Formula, System, Theory, Remark, Result
O-site N near the a-Al2O3/a-InGaZnO4 interface, "z = 2.5 Å into amorphous InGaZnO4, with z = 0 at interface 1", TASK, one site in one model; a metastable level in HSE06; the glass itself may hold the carrier; includes a wider rearrangement of the stack; the same calculation in HSE06 missed its lab check, (+1/0) charge transition level above the VBM of amorphous InGaZnO4 0.64 eV
an O vacancy with added S near the interface of amorphous SiO2 on amorphous InGaZnO4 (model 2), 1.3 Å into the amorphous InGaZnO4 from interface 2, r2SCAN, one site in one model; the glass itself may hold the carrier; includes a wider rearrangement of the stack; an unsure charge correction; its depth differs with its charge; the same calculation in HSE06 missed its lab check, (+4/+2) charge transition level above the VBM of amorphous InGaZnO4 0.92 eV